{"formula": "FeVSbO6", "sg": "P42nm", "case": "at 300 K", "xc": "r²SCAN+U", "3rd-order/2nd-order force ratio in percent for thermal displacements with classical statistics": 14, "4ph percentage of the scattering rate of heat-carrying modes": 4, "wave-like tunneling share of κL in percent": 4}
{"formula": "ScFe2Si2", "sg": "Pbcm, no. 57", "case": "at 300 kelvin", "xc": "r²SCAN", "3rd-order/2nd-order force ratio in percent for thermal displacements with classical statistics": 13, "4ph percentage of the scattering rate of heat-carrying modes": 3, "wave-like tunneling share of κL in percent": 2}
{"formula": "BiCoIrO6", "sg": "P4_2nm, no. 102", "case": "at 300 kelvin", "xc": "r²SCAN+U", "3rd-order/2nd-order force ratio in percent for thermal displacements with classical statistics": 14, "4ph percentage of the scattering rate of heat-carrying modes": 4, "wave-like tunneling share of κL in percent": 2}
{"formula": "RhAsS", "sg": "Pca2_1, no. 29", "case": "at 300 kelvin", "xc": "r²SCAN", "3rd-order/2nd-order force ratio in percent for thermal displacements with classical statistics": 11, "4ph percentage of the scattering rate of heat-carrying modes": 2, "wave-like tunneling share of κL in percent": 0.00}
{"formula": "Zr3O", "sg": "R-3c", "case": "at 600 K", "xc": "r²SCAN", "3rd-order/2nd-order force ratio in percent for thermal displacements with classical statistics": 19, "4ph percentage of the scattering rate of heat-carrying modes": 8, "wave-like tunneling share of κL in percent": 2}
{"formula": "CaY2O4", "sg": "Pnma, no. 62", "case": "at 300 kelvin", "xc": "r²SCAN", "3rd-order/2nd-order force ratio in percent for thermal displacements with classical statistics": 14, "4ph percentage of the scattering rate of heat-carrying modes": 13, "wave-like tunneling share of κL in percent": 21}
{"formula": "Sr2Cu2TeO6Br2", "sg": "P2_1/c, no. 14", "case": "at 300 kelvin", "xc": "r²SCAN", "3rd-order/2nd-order force ratio in percent for thermal displacements with classical statistics": 15, "4ph percentage of the scattering rate of heat-carrying modes": 10, "wave-like tunneling share of κL in percent": 20}
{"formula": "InGeIrO6", "sg": "P-31c, no. 163", "case": "at 300 kelvin", "xc": "r²SCAN", "3rd-order/2nd-order force ratio in percent for thermal displacements with classical statistics": 13, "4ph percentage of the scattering rate of heat-carrying modes": 3, "wave-like tunneling share of κL in percent": 2}
{"formula": "Ba2LaSbO6", "sg": "C2/m, no. 12", "case": "at 300 kelvin", "xc": "r²SCAN", "3rd-order/2nd-order force ratio in percent for thermal displacements with classical statistics": 15, "4ph percentage of the scattering rate of heat-carrying modes": 21, "wave-like tunneling share of κL in percent": 24}
{"formula": "Bi2MgO4", "sg": "C2/m", "case": "at 300 K", "xc": "r²SCAN", "3rd-order/2nd-order force ratio in percent for thermal displacements with classical statistics": 16, "4ph percentage of the scattering rate of heat-carrying modes": 11, "wave-like tunneling share of κL in percent": 8}
{"formula": "Ba3Sr2CaO6", "sg": "C2/m, no. 12", "case": "at 300 kelvin", "xc": "r²SCAN", "3rd-order/2nd-order force ratio in percent for thermal displacements with classical statistics": 17, "4ph percentage of the scattering rate of heat-carrying modes": 12, "wave-like tunneling share of κL in percent": 19}
{"formula": "Ga2Te2Se", "sg": "Cc, no. 9", "case": "at 600 kelvin", "xc": "r²SCAN+rVV10", "3rd-order/2nd-order force ratio in percent for thermal displacements with classical statistics": 26, "4ph percentage of the scattering rate of heat-carrying modes": 25, "wave-like tunneling share of κL in percent": 10}
{"formula": "InGaN2", "sg": "Pmc2_1, no. 26", "case": "at 300 kelvin", "xc": "r²SCAN", "3rd-order/2nd-order force ratio in percent for thermal displacements with classical statistics": 15, "4ph percentage of the scattering rate of heat-carrying modes": 5, "wave-like tunneling share of κL in percent": 0.00}
{"formula": "BaYAgSe2S", "sg": "Cmcm, no. 63", "case": "at 300 kelvin", "xc": "r²SCAN+rVV10", "3rd-order/2nd-order force ratio in percent for thermal displacements with classical statistics": 20, "4ph percentage of the scattering rate of heat-carrying modes": 9, "wave-like tunneling share of κL in percent": 5}
{"formula": "CoInGaO4", "sg": "Imma, no. 74", "case": "at 300 kelvin", "xc": "r²SCAN+U", "3rd-order/2nd-order force ratio in percent for thermal displacements with classical statistics": 17, "4ph percentage of the scattering rate of heat-carrying modes": 5, "wave-like tunneling share of κL in percent": 2}
{"formula": "gamma-Li3VO4", "case": "at 600 kelvin", "xc": "r²SCAN", "3rd-order/2nd-order force ratio in percent for thermal displacements with classical statistics": 23, "4ph percentage of the scattering rate of heat-carrying modes": 14, "wave-like tunneling share of κL in percent": 15}
{"formula": "Na2GeTeO6", "sg": "P-31c, no. 163", "case": "at 600 kelvin", "xc": "r²SCAN", "3rd-order/2nd-order force ratio in percent for thermal displacements with classical statistics": 18, "4ph percentage of the scattering rate of heat-carrying modes": 14, "wave-like tunneling share of κL in percent": 13}
{"formula": "TiSn9O20", "sg": "C2/m, no. 12", "case": "at 300 kelvin", "xc": "r²SCAN", "3rd-order/2nd-order force ratio in percent for thermal displacements with classical statistics": 14, "4ph percentage of the scattering rate of heat-carrying modes": 4}
{"formula": "half-Heusler CePdBi", "case": "at 600 kelvin", "xc": "r²SCAN+rVV10", "3rd-order/2nd-order force ratio in percent for thermal displacements with classical statistics": 25, "4ph percentage of the scattering rate of heat-carrying modes": 18, "wave-like tunneling share of κL in percent": 3}